Ba2 Sn3 Zn2 [Cmcm, #63] by r2SCAN => Drude plasma frequency 2.24 eV, root-mean-square Fermi velocity 4.06 ×10⁵ m/s, ρ0λ product 45.4 ×10⁻¹⁶ Ω m², min. plasma freq. 1.72 eV, maximum plasma frequency 2.84 eV, resistivity–mean free path product along the best axis 31.5 ×10⁻¹⁶ Ω m²
Ca2 Cu1 Ni3 [R3̄m, #166] by r2SCAN => Drude plasma frequency 3.61 eV, root-mean-square Fermi velocity 3.28 ×10⁵ m/s, ρ0λ product 13.3 ×10⁻¹⁶ Ω m², min. plasma freq. 3.50 eV, maximum plasma frequency 3.82 eV, resistivity–mean free path product along the best axis 12.4 ×10⁻¹⁶ Ω m²